DFT results

1. Rb<sub>2</sub>SbBrCl<sub>4</sub> (I4mm, #107): HSE06 calculated direct band gap 4.22 eV
2. Ni<sub>4</sub>LaF<sub>12</sub> (Im-3, #204): r2SCAN formation enthalpy -2.66 eV per atom
3. Cu<sub>2</sub>Ba<sub>3</sub>S<sub>2</sub>F<sub>4</sub> (I4/mmm, #139): r2SCAN mean atomic volume 19.2 Å³/atom
4. AlSr<sub>2</sub>LiS<sub>4</sub> (P2<sub>1</sub>, #4): PBE calculated density 3.05 g/cm3, energy relative to competing phases 26 meV/atom, cohesive energy 4.27 eV per atom
5. Mn<sub>4</sub>O<sub>2</sub>I<sub>3</sub>Br (Amm2, #38): r2SCAN formation enthalpy -1.24 eV per atom
6. tilasite (CaMgAsO<sub>4</sub>F): r2SCAN calculated density 3.80 g/cm3, energy relative to competing phases -30 meV/atom, cohesive energy 5.09 eV per atom; vs measured: density = 3.77 g/cm³ (tilasite, measured specific gravity)
7. layered perovskite Ta<sub>2</sub>SrK<sub>2</sub>O<sub>7</sub>: r2SCAN+rVV10 magnetization M 0.00 Bohr magnetons per atom
8. AlCa<sub>2</sub>F<sub>7</sub> (Cc, #9): PBE magnetization M 0.00 Bohr magnetons per atom